Formula, Symmetry, Functional, Result
Tl5InO4, C2/m, r2SCAN+rVV10, E above hull 22 meV per atom; cohesive energy (E_coh) 3.55 eV atom⁻¹; mass density 10.02 g/cc; formation enthalpy with spin-orbit coupling -0.910 eV atom⁻¹
Zr2N2Se, P-3m1, r2SCAN, slope of Eg versus pressure 0.1 meV/GPa; calculated V(dE_g/dV) -0.02 eV; calculated direct-gap volume deformation potential aV -0.97 eV; bulk modulus of elasticity 158 GPa